NbVW₂ in F4̄3m, neutral vacancy on the vanadium sublattice (v_V), 32-atom cell, μi = μi(pure element) by TM (remark: doubtful: it includes the strain energy of another functional's geometry) -> defect formation energy 3.65 eV
Ti₇Co₃ in P6₃mc, neutral titanium self-interstitial (Tiᵢ), supercell size: 40 atoms, chemical potential limit: Ti-rich by MS-PBEl (remark: doubtful: it includes the strain energy of another functional's geometry) -> defect formation energy 1.56 eV
HfSiO₄ in I4₁/amd, neutral vacancy on the oxygen sublattice (V_O), 36-atom cell, μi = μi(pure element) by SevenNet-l3i5+D3(BJ) (machine-learned potential) -> defect formation energy 5.64 eV
AlPS2Se2 in P222, neutral S vacancy, 24-atom cell, from the pure elements by r2SCAN+D3(BJ)-ATM (remark: doubtful: it includes the strain energy of another functional's geometry) -> defect formation energy 2.10 eV
TiW₂ in I4/mmm, neutral tungsten-on-titanium antisite defect (W_Ti), supercell size: 27 atoms, chemical potential limit: W-rich by PBEsol -> defect formation energy -0.42 eV
Ta₂Nb₄C₃N₃ in P3̄m1, neutral carbon self-interstitial (Cᵢ), 48-atom cell, μi = μi(pure element) by r2SCAN+SOC (remark: doubtful: it includes the strain energy of another functional's geometry) -> defect formation energy 4.44 eV
YBiO₂I₂ in P4mm, neutral iodine-on-bismuth antisite defect (I_Bi), 24-atom cell, μi = μi(pure element) by LDA -> defect formation energy 3.91 eV
Al2CO in I-42d, neutral H interstitial, 32-atom cell, from the pure elements by HSE06 (remark: doubtful: it includes the strain energy of another functional's geometry) -> defect formation energy 2.15 eV
Sc₃Ir₂Sn in P4/mmm, neutral vacancy on the iridium sublattice (V_Ir), 24-atom cell, μi = μi(pure element) by MACE-MPA-0 (machine-learned potential) -> defect formation energy 2.08 eV
CaMg₁₁Pd in P1̄, neutral helium interstitial (Heᵢ), 26-atom cell, μi = μi(pure element) by LAK (remark: doubtful: it includes the strain energy of another functional's geometry) -> defect formation energy 1.37 eV
Ca₅Mg in P4/mmm, neutral vacancy on the calcium sublattice (V_Ca) (site 3 of 3), supercell size: 24 atoms, chemical potential limit: Ca-rich by HSE06 (remark: doubtful: it includes the strain energy of another functional's geometry) -> defect formation energy 1.14 eV
La6In2O in Fm-3m, neutral In vacancy, 36-atom cell, from the pure elements by PBEsol -> defect formation energy 3.13 eV